DFT results

Al7Te10 in R32, rhombohedral | r2SCAN+rVV10 | E_f -0.52 eV per atom
CaAuF5 in P-1, triclinic | r²SCAN | wavenumber of the highest-lying longitudinal polar phonon 657 cm^-1
Sr2ZnIrO6 in I4/m, tetragonal | r²SCAN | phonon cutoff frequency 767 cm^-1 | average phonon frequency ⟨ω⟩ 299 cm^-1 | equivalent Debye temperature for the first phonon frequency moment 574 K | widest gap in the phonon density of states 111 cm^-1 | zero-point vibrational energy 55.7 meV atom⁻¹ | gravimetric heat capacity at constant volume (298 K) 0.385 J g⁻¹ K⁻¹
SnSi2O6 in C2/c, monoclinic, holes in the valence band | r2SCAN + spin-orbit coupling | absolute Seebeck coefficient S(T = 300 K) at doping level N = 1e+18 cm⁻³ 746 μV/K | absolute Seebeck coefficient S(T = 300 K) at doping level N = 1e+19 cm⁻³ 548 μV/K | absolute Seebeck coefficient S(T = 300 K) at doping level N = 1e+20 cm⁻³ 350 μV/K | absolute Seebeck coefficient S(T = 300 K) at doping level N = 1e+21 cm⁻³ 159 μV/K
InAsO4 in Pnma | r²SCAN | average self-force constant of In 260 N/m | average self-force constant of As 779 N/m | average self-force constant of O 273 N/m
tetragonal Lu2Ge2O7 | r²SCAN (remark: without LO-TO splitting) | highest-frequency Γ mode without LO–TO splitting 901 cm^-1
BaSi7N10 in Pc, monoclinic | r²SCAN (remark: signs depend on the cell's orientation) | piezoelectric constant d31 -0.7 pC/N | piezoelectric constant d32 0.9 pC/N | piezoelectric constant d33 0.3 pC/N | piezoelectric constant d35 -1.2 pC/N
TaSbO4 in Pnna, orthorhombic, holes in the valence band | HSE06 + spin-orbit coupling | absolute Seebeck coefficient S(T = 600 K) at doping level N = 1e+18 cm⁻³ 760 μV/K | absolute Seebeck coefficient S(T = 600 K) at doping level N = 1e+19 cm⁻³ 562 μV/K | absolute Seebeck coefficient S(T = 600 K) at doping level N = 1e+20 cm⁻³ 363 μV/K | absolute Seebeck coefficient S(T = 600 K) at doping level N = 1e+21 cm⁻³ 164 μV/K